Calculated properties

Calculations on In$_4$PBiSb$_2$ [Amm2, No. 38] with AM05 yield a ΔH$_f$ of -0.1 eV atom⁻¹.